r2SCAN+rVV10 gives a loss peak (mostly the antisymmetric deformation of CH3 bonded to N; the lower in wavenumber of 2 such) in the infrared difference spectrum (after less before, reacting groups only, field normal to the surface, 20 cm-1 line width) of the step O-H* + O-Hf(C5H5)(NMe2)2* → (O)2Hf(C5H5)(NMe2)* + HNMe2 (earlier: HfCp(NMe2)3 binds at O-H and loses NMe2 as HNMe2) on amorphous SiO2 with 4.1 OH per nm² (1.5 nm² cell) (remark: such values missed their lab check in r2SCAN+rVV10; one small patch, and a learned potential made the glass; the product may have lower forms) a harmonic wavenumber of 1444 cm-1.
r2SCAN+rVV10 gives the band of the scissor of CH2 bonded to C and two Rh (mixed with the antisymmetric deformation of CH3 bonded to C; one mode per cell) at the reacting site before the step Et* + H* → C2H6 (earlier: C2H6 dissociates at a bond to H) on bare Rh(111) (1.0 nm² cell) (remark: such values missed their lab check in r2SCAN+rVV10) a harmonic wavenumber of 1454 cm-1 and a harmonic wavenumber with D in place of H of 1063 cm-1.
PBEsol at r2SCAN's lattice predicts that O on C's site next to O on C's site in 4H-SiC (P63mc) (4H polytype, charge -1, C1 symmetry, local vibrational mode: the only one found about its light atoms, in a phonon gap) (remark: its lab check passed, but had no case like this) has a harmonic wavenumber of 678 cm-1.
DFT-r2SCAN gives a scandium vacancy adjacent to a nitrogen-on-oxygen substitution in cubic Sc2O3 (charge +4, C1 symmetry, local vibrational mode: the 2nd highest of 5 found about its light atoms) (remark: its lab check passed, but had no case like this) a harmonic wavenumber of 1347 cm-1, a harmonic wavenumber (¹⁵N in place of ¹⁴N at the defect's N) of 1316 cm-1 and a harmonic wavenumber (¹⁸O in place of ¹⁶O at an O 1.25 Å from the defect's N) of 1335 cm-1.
DFT-r2SCAN gives a sulfur-on-nitrogen substitution adjacent to a boron-on-gallium substitution in wurtzite GaN (P63mc) (charge +1, Cs symmetry, local vibrational mode: the 7th highest of 8, mostly of atoms other than the defect's B, in a phonon gap) (remark: its lab check passed, but had no case like this) a harmonic wavenumber of 396 cm-1, a harmonic wavenumber (¹⁰B in place of ¹¹B at the defect's B) of 397 cm-1 and a harmonic wavenumber (³⁴S in place of ³²S at an S 2.09 Å from the defect's B) of 388 cm-1.
DFT-PBEsol gives the band of the rock of CH3 bonded to C (mixed with the rock of CH2 bonded to C and N; the higher in wavenumber of 2 such; one mode per cell) at the reacting site before the step O-SiH2(NEt2)* + H2O → O-SiH2(OH)* + HNEt2 (earlier: SiH2(NEt2)2 binds at O-H and loses NEt2 as HNEt2) on a-InGaZnO4 terminated by OH at an areal density of 6.9 nm⁻² (1.2 nm² cell) (remark: such values missed their lab check in r2SCAN+rVV10; one small patch, and a learned potential made the glass) a harmonic wavenumber of 1085 cm-1.
DFT-r2SCAN gives a scandium-on-aluminum substitution adjacent to a boron-on-aluminum substitution in wurtzite AlN (charge 0, C1 symmetry, local vibrational mode: the highest of 2, mainly a stretch of N-B, in a phonon gap) (remark: its lab check passed, but had no case like this) a harmonic wavenumber of 605 cm-1.
DFT-r2SCAN gives Te on As's site next to interstitial H in zinc-blende AlAs (F-43m) (charge 0, C3v symmetry, local vibrational mode: the highest of 2, mainly a stretch of Al-H) a harmonic wavenumber of 1555 cm-1, a harmonic wavenumber (64-site cell, one k-point) of 1548 cm-1 and a harmonic wavenumber (D in place of the defect's H) of 1113 cm-1.
r2SCAN+rVV10 gives the band of the scissor of BH2 bonded to Ge (one mode per cell) at the reacting site after the step BH3(g) → BH2* + H* (at two bonded surface atoms (bare Ge and bare Ge)) on otherwise H-passivated (110) surface of Si (1.3 nm² cell) (remark: the product may have lower forms) a harmonic wavenumber of 1120 cm-1 and a harmonic wavenumber with D in place of H of 853 cm-1.
DFT-PBEsol predicts that the band of the bend of OH bonded to three La (the higher in wavenumber of 2 such; 6 modes per cell) at the reacting site after the step O-H* + MoO2Cl2 → O-MoO2Cl* + HCl on hydroxyl-covered (0001) facet of hexagonal-phase La2O3 (10.0 OH/nm²) (1.2 nm² cell) (remark: such values missed their lab check in r2SCAN+rVV10; one of several forms of this termination; the product may have lower forms) has a harmonic wavenumber (intensity-weighted mean) of 605 cm-1.
r2SCAN+rVV10 predicts that the band of the antisymmetric N-H stretch of NH2 bonded to Si (the lower in wavenumber of 2 such; one mode per cell) at the reacting site before the step N-H* + HfCl4 → N-HfCl3* + HCl on a-Si3N4 surface (4.3 NH2 nm⁻², 4.3 NH nm⁻²) (1.2 nm² cell) (remark: such values missed their lab check in r2SCAN+rVV10; one small patch, and a learned potential made the glass) has a harmonic wavenumber of 3557 cm-1, an anharmonic wavenumber (Morse estimate) of 3401 cm-1 and a harmonic wavenumber with D in place of H of 2618 cm-1.
rev-vdW-DF2 predicts that the band of the antisymmetric C-H stretch of CH3 bonded to N (the 3rd highest in wavenumber of 3 such; one mode per cell) at the reacting site after the step Ta(NMe2)5 → Ta(NMe2)4* + NMe2* on uncovered (0001) face of ruthenium (1.0 nm² cell) (remark: such values missed their lab check in r2SCAN+rVV10; the product may have lower forms) has a harmonic wavenumber of 2839 cm-1.
rev-vdW-DF2 predicts that the band of the bend of OH bonded to two Al (the 6th highest in wavenumber of 7 such; 3 modes per cell) at the reacting site before the step O-H* + (O)2MoF4* → (O)3MoF3* + HF (earlier: MoF6 binds at O-H and loses F as HF, then the grafted group loses F as HF to another O-H) on hydroxylated α-Al2O3(0001), with 15.3 bridging OH per nm² (1.4 nm² cell) (remark: such values missed their lab check in r2SCAN+rVV10; less sure, as it couples to atoms that were held) has a harmonic wavenumber (intensity-weighted mean) of 679 cm-1.
rev-vdW-DF2 predicts that the band of the skeletal bend at C bonded to C and three F (mixed with the symmetric C-F stretch of CF bonded to C and two F; skeletal bend at C bonded to C and two O; the highest in wavenumber of 4 such; one mode per cell) at the reacting site after the step OH* + CF3COOH → O2CCF3* + H2O on hydroxylated m-HfO2(-111) surface (OH coverage: 2.3 nm⁻² terminal, 2.3 nm⁻² bridging) (1.3 nm² cell) (remark: such values missed their lab check in r2SCAN+rVV10; the product may have lower forms) has a harmonic wavenumber of 695 cm-1.
DFT-PBEsol predicts that the band of the rock of CH3 bonded to Ir (2 modes per cell) at the reacting site after the step Pt(MeCp)Me3 → Pt(MeCp)Me2* + Me* on uncovered (111) face of iridium (1.0 nm² cell) (remark: such values missed their lab check in r2SCAN+rVV10; other bonds also changed, which the equation doesn't show; the product may have lower forms) has a harmonic wavenumber (intensity-weighted mean) of 727 cm-1.
PBEsol at r2SCAN's lattice gives a nitrogen-on-oxygen substitution adjacent to an aluminum-on-yttrium substitution in cubic Y2O3 (Ia-3) (charge +2, C1 symmetry, local vibrational mode: the 2nd highest of 5, shared by the defect's Al and N) (remark: its lab check passed, but had no case like this) a harmonic wavenumber of 700 cm-1.